Simulation summary

With RPBE, we obtain for Pb4Zr2HfSnO12 in I4mm (remark: doubtful: it includes the strain energy of another functional's geometry) an E_form of -2.1 eV atom⁻¹.

With PBEsol, we obtain for a (0001)-oriented surface of Cu3InO2 in R-3m (13.0 Å film) an electron affinity (EA) of 4.0 eV.

With EAM (force field), we obtain for the (110) surface of V in Im-3m (4.2 Å film) a specific surface energy of 2.1 J/m^2. Experimentally, V (bcc, Im-3m) has a mean surface energy of 2.5 J/m².

Calculations on a (010)-oriented surface of In3P2As in Imm2 (18.9 Å film) with revTPSS yield a valence band maximum below the vacuum level of 5.0 eV.